{"compound": "Ba₆PtSb₂N", "space_group": "P2₁/c", "method": "r2SCAN+rVV10", "quadrupole coupling size (N) [MHz]": 0.368, "highest NQR line (N) [MHz]": 0.327}
{"compound": "TiPd₆Sb", "space_group": "P4/mmm", "method": "r²SCAN", "quadrupole coupling size (Sb) [MHz]": 29.9, "highest NQR line (Sb) [MHz]": 8.97}